Computed values

At the DFT (r2SCAN) level, Au$_2$Ga$_4$Na in Pnma shows a bare plasma frequency ω$_{pl}$ of 4.17 eV, a root mean square (RMS) electron velocity on the Fermi surface of 7.22 ×10⁵ m/s, a product of electrical resistivity ρ and carrier mean free path λ of 21.5 ×10⁻¹⁶ Ω m², a lowest Drude plasma frequency of 3.35 eV, an ω$_p$,max of 5.19 eV and a ρ$_{0λ}$ along the best axis of 14.4 ×10⁻¹⁶ Ω m².

At the DFT (r2SCAN) level, AgCaSi in P-6m2 shows a bare plasma frequency ω$_{pl}$ of 3.31 eV, a root mean square (RMS) electron velocity on the Fermi surface of 7.74 ×10⁵ m/s, a product of electrical resistivity ρ and carrier mean free path λ of 35.7 ×10⁻¹⁶ Ω m², a lowest Drude plasma frequency of 0.65 eV, an ω$_p$,max of 4.03 eV and a ρ$_{0λ}$ along the best axis of 24.1 ×10⁻¹⁶ Ω m².

At the DFT (r2SCAN) level, As$_4$Ba$_3$Pd$_4$ in C2/m shows a bare plasma frequency ω$_{pl}$ of 2.92 eV, a root mean square (RMS) electron velocity on the Fermi surface of 4.00 ×10⁵ m/s, a product of electrical resistivity ρ and carrier mean free path λ of 24.4 ×10⁻¹⁶ Ω m², a lowest Drude plasma frequency of 2.12 eV, an ω$_p$,max of 3.56 eV and a ρ$_{0λ}$ along the best axis of 17.7 ×10⁻¹⁶ Ω m².

According to DFT (r2SCAN), HfNb2 in I4/mmm has a bare plasma frequency ω$_{pl}$ of 5.76 eV, a root mean square (RMS) electron velocity on the Fermi surface of 4.33 ×10⁵ m/s, a product of electrical resistivity ρ and carrier mean free path λ of 6.80 ×10⁻¹⁶ Ω m², a lowest Drude plasma frequency of 4.57 eV, an ω$_p$,max of 6.28 eV and a ρ$_{0λ}$ along the best axis of 5.85 ×10⁻¹⁶ Ω m².

At the DFT (r2SCAN) level, Co$_2$Si$_2$Tm in I4/mmm shows a bare plasma frequency ω$_{pl}$ of 4.08 eV, a root mean square (RMS) electron velocity on the Fermi surface of 4.75 ×10⁵ m/s, a product of electrical resistivity ρ and carrier mean free path λ of 15.0 ×10⁻¹⁶ Ω m², a lowest Drude plasma frequency of 3.50 eV, an ω$_p$,max of 5.04 eV and a ρ$_{0λ}$ along the best axis of 10.9 ×10⁻¹⁶ Ω m².

At the DFT (r2SCAN) level, Fe$_2$GaTi in Fm-3m shows a bare plasma frequency ω$_{pl}$ of 4.21 eV, a root mean square (RMS) electron velocity on the Fermi surface of 2.41 ×10⁵ m/s, a product of electrical resistivity ρ and carrier mean free path λ of 9.06 ×10⁻¹⁶ Ω m² and a transport spin polarization P$_t$ of 53 %.

According to DFT (r2SCAN), OPd$_2$Zr$_6$ in P2$_1$/c has a bare plasma frequency ω$_{pl}$ of 1.34 eV, a root mean square (RMS) electron velocity on the Fermi surface of 1.43 ×10⁵ m/s, a product of electrical resistivity ρ and carrier mean free path λ of 44.0 ×10⁻¹⁶ Ω m², a lowest Drude plasma frequency of 1.15 eV, an ω$_p$,max of 1.50 eV and a ρ$_{0λ}$ along the best axis of 36.0 ×10⁻¹⁶ Ω m².

According to DFT (r2SCAN), CaGe$_3$Mn in P6$_3$/mmc has a bare plasma frequency ω$_{pl}$ of 3.05 eV, a root mean square (RMS) electron velocity on the Fermi surface of 5.31 ×10⁵ m/s, a product of electrical resistivity ρ and carrier mean free path λ of 29.5 ×10⁻¹⁶ Ω m², a lowest Drude plasma frequency of 2.93 eV, an ω$_p$,max of 3.29 eV and a ρ$_{0λ}$ along the best axis of 23.6 ×10⁻¹⁶ Ω m².

At the DFT (r2SCAN) level, IrNi$_6$Pt in P4/mmm shows a bare plasma frequency ω$_{pl}$ of 5.93 eV, a root mean square (RMS) electron velocity on the Fermi surface of 3.46 ×10⁵ m/s, a product of electrical resistivity ρ and carrier mean free path λ of 6.52 ×10⁻¹⁶ Ω m², a lowest Drude plasma frequency of 5.76 eV, an ω$_p$,max of 6.01 eV and a ρ$_{0λ}$ along the best axis of 6.17 ×10⁻¹⁶ Ω m².

According to DFT (r2SCAN), Al$_3$C$_3$Ta$_2$Zr$_4$ in C2/c has a bare plasma frequency ω$_{pl}$ of 2.84 eV, a root mean square (RMS) electron velocity on the Fermi surface of 4.15 ×10⁵ m/s, a product of electrical resistivity ρ and carrier mean free path λ of 27.1 ×10⁻¹⁶ Ω m², a lowest Drude plasma frequency of 2.58 eV, an ω$_p$,max of 3.00 eV and a ρ$_{0λ}$ along the best axis of 25.9 ×10⁻¹⁶ Ω m².

According to DFT (r2SCAN), Ba$_2$Sr in Cm has a bare plasma frequency ω$_{pl}$ of 1.34 eV, a root mean square (RMS) electron velocity on the Fermi surface of 3.41 ×10⁵ m/s, a product of electrical resistivity ρ and carrier mean free path λ of 101 ×10⁻¹⁶ Ω m², a lowest Drude plasma frequency of 1.06 eV, an ω$_p$,max of 1.74 eV and a ρ$_{0λ}$ along the best axis of 63.8 ×10⁻¹⁶ Ω m².

At the DFT (r2SCAN) level, AlAu$_3$Ba$_2$Zn$_4$ in P-4m2 shows a bare plasma frequency ω$_{pl}$ of 4.03 eV, a root mean square (RMS) electron velocity on the Fermi surface of 5.33 ×10⁵ m/s, a product of electrical resistivity ρ and carrier mean free path λ of 18.1 ×10⁻¹⁶ Ω m², a lowest Drude plasma frequency of 2.75 eV, an ω$_p$,max of 4.54 eV and a ρ$_{0λ}$ along the best axis of 14.4 ×10⁻¹⁶ Ω m².

According to DFT (r2SCAN), ScMg2Bi in P4/mmm has a bare plasma frequency ω$_{pl}$ of 5.24 eV, a root mean square (RMS) electron velocity on the Fermi surface of 5.89 ×10⁵ m/s, a product of electrical resistivity ρ and carrier mean free path λ of 11.5 ×10⁻¹⁶ Ω m², a lowest Drude plasma frequency of 5.01 eV, an ω$_p$,max of 5.36 eV and a ρ$_{0λ}$ along the best axis of 11.2 ×10⁻¹⁶ Ω m².

At the DFT (r2SCAN) level, La3CuGa10 in Pmmm shows a bare plasma frequency ω$_{pl}$ of 3.32 eV, a root mean square (RMS) electron velocity on the Fermi surface of 5.44 ×10⁵ m/s, a product of electrical resistivity ρ and carrier mean free path λ of 26.2 ×10⁻¹⁶ Ω m², a lowest Drude plasma frequency of 2.07 eV, an ω$_p$,max of 3.89 eV and a ρ$_{0λ}$ along the best axis of 20.0 ×10⁻¹⁶ Ω m².

According to DFT (r2SCAN), Ba$_3$Ga$_5$ in Cmcm has a bare plasma frequency ω$_{pl}$ of 2.52 eV, a root mean square (RMS) electron velocity on the Fermi surface of 3.97 ×10⁵ m/s, a product of electrical resistivity ρ and carrier mean free path λ of 32.4 ×10⁻¹⁶ Ω m², a lowest Drude plasma frequency of 1.89 eV, an ω$_p$,max of 3.34 eV and a ρ$_{0λ}$ along the best axis of 18.7 ×10⁻¹⁶ Ω m².

At the DFT (r2SCAN) level, AgGa$_8$Zn$_6$ in R-3 shows a bare plasma frequency ω$_{pl}$ of 6.29 eV, a root mean square (RMS) electron velocity on the Fermi surface of 8.93 ×10⁵ m/s, a product of electrical resistivity ρ and carrier mean free path λ of 11.9 ×10⁻¹⁶ Ω m², a lowest Drude plasma frequency of 6.23 eV, an ω$_p$,max of 6.41 eV and a ρ$_{0λ}$ along the best axis of 11.6 ×10⁻¹⁶ Ω m².

According to DFT (r2SCAN), Ba3Pt8Cu in R3m has a bare plasma frequency ω$_{pl}$ of 3.75 eV, a root mean square (RMS) electron velocity on the Fermi surface of 4.11 ×10⁵ m/s, a product of electrical resistivity ρ and carrier mean free path λ of 16.1 ×10⁻¹⁶ Ω m², a lowest Drude plasma frequency of 3.65 eV, an ω$_p$,max of 3.94 eV and a ρ$_{0λ}$ along the best axis of 13.7 ×10⁻¹⁶ Ω m².

According to DFT (r2SCAN), Au$_2$InSrZn$_2$ in P-3m1 has a bare plasma frequency ω$_{pl}$ of 6.32 eV, a root mean square (RMS) electron velocity on the Fermi surface of 9.77 ×10⁵ m/s, a product of electrical resistivity ρ and carrier mean free path λ of 12.9 ×10⁻¹⁶ Ω m², a lowest Drude plasma frequency of 3.18 eV, an ω$_p$,max of 7.41 eV and a ρ$_{0λ}$ along the best axis of 9.85 ×10⁻¹⁶ Ω m².

According to DFT (r2SCAN), YPd2Au8 in C2/m has a bare plasma frequency ω$_{pl}$ of 4.39 eV, a root mean square (RMS) electron velocity on the Fermi surface of 5.97 ×10⁵ m/s, a product of electrical resistivity ρ and carrier mean free path λ of 16.3 ×10⁻¹⁶ Ω m², a lowest Drude plasma frequency of 4.09 eV, an ω$_p$,max of 4.59 eV and a ρ$_{0λ}$ along the best axis of 14.4 ×10⁻¹⁶ Ω m².

According to DFT (r2SCAN), Au$_2$Pd$_3$Ti$_4$ in C2/m has a bare plasma frequency ω$_{pl}$ of 2.59 eV, a root mean square (RMS) electron velocity on the Fermi surface of 2.53 ×10⁵ m/s, a product of electrical resistivity ρ and carrier mean free path λ of 20.9 ×10⁻¹⁶ Ω m², a lowest Drude plasma frequency of 2.36 eV, an ω$_p$,max of 2.77 eV and a ρ$_{0λ}$ along the best axis of 18.1 ×10⁻¹⁶ Ω m².

According to r²SCAN+rVV10, Bi$_2$Eu$_4$O in I4/mmm has a bare plasma frequency ω$_{pl}$ of 0.54 eV, a root mean square (RMS) electron velocity on the Fermi surface of 2.33 ×10⁵ m/s, a product of electrical resistivity ρ and carrier mean free path λ of 414 ×10⁻¹⁶ Ω m², a lowest Drude plasma frequency of 0.53 eV, an ω$_p$,max of 0.55 eV and a ρ$_{0λ}$ along the best axis of 401 ×10⁻¹⁶ Ω m².

At the DFT (r2SCAN) level, Al$_4$Fe$_3$ in I4/mmm shows a bare plasma frequency ω$_{pl}$ of 3.53 eV, a root mean square (RMS) electron velocity on the Fermi surface of 4.07 ×10⁵ m/s, a product of electrical resistivity ρ and carrier mean free path λ of 17.0 ×10⁻¹⁶ Ω m², a lowest Drude plasma frequency of 3.33 eV, an ω$_p$,max of 3.63 eV and a ρ$_{0λ}$ along the best axis of 15.7 ×10⁻¹⁶ Ω m².

At the DFT (r2SCAN) level, Ba$_4$In$_3$Zn in P4/mmm shows a bare plasma frequency ω$_{pl}$ of 3.97 eV, a root mean square (RMS) electron velocity on the Fermi surface of 5.55 ×10⁵ m/s, a product of electrical resistivity ρ and carrier mean free path λ of 19.5 ×10⁻¹⁶ Ω m², a lowest Drude plasma frequency of 3.51 eV, an ω$_p$,max of 4.18 eV and a ρ$_{0λ}$ along the best axis of 16.8 ×10⁻¹⁶ Ω m².

At the DFT (r2SCAN) level, AlPt$_8$ in I4/mmm shows a bare plasma frequency ω$_{pl}$ of 6.16 eV, a root mean square (RMS) electron velocity on the Fermi surface of 4.57 ×10⁵ m/s, a product of electrical resistivity ρ and carrier mean free path λ of 6.75 ×10⁻¹⁶ Ω m², a lowest Drude plasma frequency of 5.90 eV, an ω$_p$,max of 6.65 eV and a ρ$_{0λ}$ along the best axis of 6.03 ×10⁻¹⁶ Ω m².